compound, symmetry, theory, result
Cu₃NbSeTe₃, No. 160, MACE-MPA-0+D3(BJ) (machine-learned potential), C44 21.80 GPa; Poisson's ratio (Voigt–Reuss–Hill average) 0.217; longitudinal acoustic velocity (polycrystalline average) 3.186 km s⁻¹; transverse sound velocity vt of the polycrystalline aggregate 1.915 km s⁻¹; θD from the mean sound velocity 217.6 K
RbMoTeO6, P-31m, DFT-r2SCAN, mass per unit volume 4.407 g/cm^3; mean nearest-neighbour distance 2.069 Å; unit cell dimension a 5.354 Å; lattice parameter c 12.29 Å